[the study of adsorption in HSE06 (starting from r2SCAN's structures)] eta-Hf3N2(0001) slab (No. 166): Ead of H using HSE06 = -1.51 eV
[the study of adsorption in HSE06 (starting from r2SCAN's structures)] Hf6N5 (C2/m), (021) surface: Ead of H using HSE06 = -1.35 eV
[the study of adsorption in HSE06 (starting from r2SCAN's structures)] ZrIrAl5 (P4/mmm), (112) surface: Ead of H using HSE06 = -0.97 eV, Ead of S using HSE06 = -2.255 eV, E_ads(H) − E_ads(S) (HSE06) = 1.29 eV
[the study of adsorption in HSE06 (starting from r2SCAN's structures)] Ag3Au3In(0001) slab (No. 176): Ead of H using HSE06 = 0.19 eV, Ead of Cl using HSE06 = -0.56 eV, E_ads(H) − E_ads(Cl) (HSE06) = 0.75 eV
[the study of adsorption in HSE06 (starting from r2SCAN's structures)] C2HfNb(10-14) slab (No. 166): Ead of H using HSE06 = -0.16 eV, Ead of S using HSE06 = -0.99 eV, E_ads(H) − E_ads(S) (HSE06) = 0.84 eV
[the study of adsorption in HSE06 (starting from r2SCAN's structures)] ordered AlAs0.5P0.5(112) slab (No. 115) (remark: at this coverage): Ead of H using HSE06 = 0.72 eV
[the study of adsorption in HSE06 (starting from r2SCAN's structures)] CuGa2Ru(110) slab (No. 67): Ead of H using HSE06 = -0.57 eV, Ead of N using HSE06 = 0.43 eV, E_ads(H) − E_ads(N) (HSE06) = -1.00 eV
[the study of adsorption in HSE06 (starting from r2SCAN's structures)] NaZn4As3 (R-3m), (10-14) surface (remark: at this coverage): Ead of H using HSE06 = 0.949 eV, ΔE_ads(H) − ΔE_ads(CO) (HSE06) = 1.10 eV
[the study of adsorption in HSE06 (starting from r2SCAN's structures)] Mg2S2SeZn(110) slab (No. 36): Ead of H using HSE06 = 2.10 eV
[the study of adsorption in HSE06 (starting from r2SCAN's structures)] La3P2Se (P-3m1), (10-12) surface: Ead of H using HSE06 = 0.34 eV
[the study of adsorption in HSE06 (starting from r2SCAN's structures)] Au3Ga8Pt(110) slab (No. 221) (remark: on one of two sides that nearly tie): Ead of H using HSE06 = -0.032 eV, ΔE_ads(H) − ΔE_ads(CO) (HSE06) = 0.90 eV
[the study of adsorption in HSE06 (starting from r2SCAN+rVV10's structures)] tetradymite (Bi2Te2S) (R-3m), (0001) surface (remark: at this coverage): Ead of H using HSE06 = 1.44 eV
[the study of adsorption in HSE06 (starting from r2SCAN's structures)] Hf2N3Sc(10-12) slab (No. 164): Ead of H using HSE06 = -0.60 eV
[the study of adsorption in HSE06 (starting from r2SCAN's structures)] Hf6RuSb2(10-10) slab (No. 189): Ead of H using HSE06 = -1.455 eV
[the study of adsorption in HSE06 (starting from r2SCAN's structures)] ordered CuTe0.75S0.25(010) slab (No. 31): Ead of H using HSE06 = -0.72 eV
[the study of adsorption in HSE06 (starting from r2SCAN's structures)] Bi2O9Si3(0001) slab (No. 176): Ead of H using HSE06 = 0.55 eV
[the study of adsorption in HSE06 (starting from r2SCAN's structures)] hexagonal O3Pr2(0001) slab, slab: large: Ead of H using HSE06 = 1.417 eV
[the study of adsorption in HSE06 (starting from r2SCAN's structures)] BeO2Zn(110) slab (No. 122): Ead of H using HSE06 = 0.82 eV
[the study of adsorption in HSE06 (starting from r2SCAN's structures)] S2Zr5(20-1) slab (No. 15): Ead of H using HSE06 = -1.19 eV
[the study of adsorption in HSE06 (starting from r2SCAN's structures)] BaCaSi (Pnma), (101) surface (remark: at this coverage): Ead of H using HSE06 = -0.43 eV
[the study of adsorption in HSE06 (starting from r2SCAN's structures)] CdO4Sr3(110) slab (No. 221) (remark: at this coverage): Ead of H using HSE06 = -0.38 eV
[the study of adsorption in HSE06 (starting from r2SCAN's structures)] As3GeHf2(001) slab (No. 115): Ead of H using HSE06 = -0.48 eV, Ead of N using HSE06 = 0.63 eV
[the study of adsorption in HSE06 (starting from r2SCAN+rVV10's structures)] BiRhSe(100) slab (No. 198) (remark: at this coverage): Ead of H using HSE06 = -0.12 eV
[the study of adsorption in HSE06 (starting from r2SCAN's structures)] N2YZr(10-14) slab (No. 166): Ead of H using HSE06 = -0.122 eV